Calculated properties

W(110)/monoclinic HfO2(010)/W(110) stack, Hf atom (bonded to 5 O at 2.08 to 2.17 Å and 1 W at 3.18 Å; 4.3 Å from the defect's centre; 3.0 Å into the monoclinic HfO2(010) from the electrode's outer plane) at C on O's site (1.4 Å outside the electrode's outer plane) in a stack by PBEsol ΔSCF on r2SCAN geometries (remark: atoms' shifts narrowly missed their lab check; one small model of the interface; atoms move off their sites; a final state screened by an electron from the metal, up to 1 eV under the poorly screened one; the oxide's binding energies are probably too high) => Hf 4f binding-energy shift from gaseous HfF4 (Fermi-level reference for the solid, vacuum-level reference for the gas) -8.72 eV
monoclinic HfO2(010) between TiN(001) electrodes with 7.5 more O per nm², Hf atom (bonded to 6 O at 1.94 to 2.23 Å; 2.9 Å from the defect's centre; 3.0 Å into the monoclinic HfO2(010) from the electrode's outer plane) at H on O's site (2.0 Å into the monoclinic HfO2(010) from the electrode's outer plane) in a stack by r2SCAN ΔSCF (remark: atoms' shifts narrowly missed their lab check; one small model of the interface; includes a wider rearrangement of the stack; atoms move off their sites; the oxide's binding energies are probably too high) => Hf 4f binding-energy shift from gaseous HfF4 (Fermi-level reference for the solid, vacuum-level reference for the gas) -8.90 eV